Calculated properties

formula & space group & system & functional & remark & result \\
\hline
hexagonal ruthenium metal & P6_3/mmc & cleavage along a (0001) plane decorated with H interstitials, 7.9 H atoms/nm² (1 per 2 primitive surface cells), charge-neutral supercell, cleaved between atomic layers 2.13 Å apart & r²SCAN+rVV10 on r²SCAN geometries & not checked against measurements & ideal work of separation to form two relaxed surfaces 5.29 J/m^2 \\
a-InZnO (In:Zn = 1:2) & - & O atom (neighbours Zn at 1.90 Å (which has 4 O), Zn at 1.91 Å (4 O), Zn at 1.92 Å (4 O); 2.16 Å from the defect) at an O vacancy (charge 0; the missing O was bonded to 2 In and 2 Zn; nearest metals Zn at 2.1 Å, Zn at 2.2 Å, In at 2.3 Å, In at 2.6 Å and Zn at 3.3 Å) & r²SCAN & such values missed their lab check; a learned potential made the glass & C_Q(¹⁷O) 4.62 MHz; quadrupolar asymmetry 0.21 \\
antipolar orthorhombic (Pbca) Hf0.5Zr0.5O2 doped with 12.5 cat.% Ho, charge-compensated by oxygen vacancies on 3.12% of the O sites & - & zero pressure, one Hf14Zr14Ho4O62 SQS & r²SCAN+rVV10 & - & ECN(O) 3.4; mean bond length around O 2.144 Å \\
c-indium(III) oxide & - & Mo_In-Al_In pair, defect charge +3, C1 point symmetry & PBEsol at r²SCAN's lattice & the structure may be metastable in r2SCAN; further local modes may be missing & smallest bond length r(Al–O) at the defect centre 1.887 Å \\
gaseous NFCl2 & - & name: dichlorofluoroamine & binary-encounter-Bethe (BEB) theory on G0W0 levels//ωB97X-D3(BJ) & not checked against measurements & total ionization cross section at an incident electron energy of 12 eV 0.0502 Å²; total ionization cross section at an incident electron energy of 15 eV 0.818 Å²; total ionization cross section at an incident electron energy of 20 eV 2.65 Å²; total ionization cross section at an incident electron energy of 30 eV 5.56 Å²; total ionization cross section at an incident electron energy of 50 eV 8.31 Å²; total ionization cross section at an incident electron energy of 70 eV 9.09 Å² \\
PF3 on the Al-terminated (10-11) surface of Ni2Al3 & - & - & r²SCAN+rVV10//rev-vdW-DF2 & the same calculation in rev-vdW-DF2 missed its lab check; an adsorbate has partly split; some starts fell apart, so it may be short-lived & E_ads (negative if bound) -1.93 eV; formation energy referenced to gas-phase HF, PH3 and H2 -3.32 eV \\
a-ZrF4 & - & reaction Zr* + 4 F* + 3 Hhfac(g) → Zr vacancy + ZrF(hfac)3(g) + 3 HF(g) at a top Zr atom (originally bonded to 6 F), simulation cell with a 1.39 nm² cross-section parallel to the surface & r²SCAN+rVV10 & this method missed its lab check on which materials etch; one site of one small amorphous model & overall reaction energy, normalized per atom removed 2.46 eV \\
amorphous InGaZnO4 with 6.9 OH per nm² & - & W atom (in C8H18N2W; bonded to 2 N, and to 2 O of the surface) of the adsorbed product of the step O-H* + O-W(NtBu)2(NMe2)* → (O)2W(NtBu)2* + HNMe2 (earlier: W(NtBu)2(NMe2)2 binds at O-H and loses NMe2 as HNMe2), coverage 0.86 per nm² & HSE06 ΔSCF on r²SCAN+rVV10 geometries & not checked against measurements; one small patch, and a learned potential made the glass; the surface is metastable, as it has a lower form; the product may have lower forms; less sure for a transition metal in a compound & core-level W 4f7/2 binding-energy shift (relative to W bonded to 4 N in gaseous W(NtBu)2(NMe2)2) 0.57 eV \\